DFT results

## ScHfAl4 [F-43m]
PET-OMAD-S (machine-learned potential) results
remark: without LO-TO splitting
highest Γ-point phonon frequency: 485 cm^-1